DFT results

crystal & functional & remark & shortest Cu-Cu distance [Å] \\
\hline
Σ53 (6-41)[11-2] symmetric tilt grain boundary in fcc Cu & DFT-r2SCAN & may depend on the cell's size & 2.36 \\